Simulation summary

[r2SCAN] NbTe2, freestanding sheet, lattice fixed to that of VTe2 (remark: doubtful): DOS near E_F (about ±0.2 eV) = 0.720 states/eV per atom
[PET-OMAD-S (machine-learned potential)] ordered In0.75Ga0.25P0.25As0.75 [Pmm2, #25]: average volume per atom = 26 A^3/atom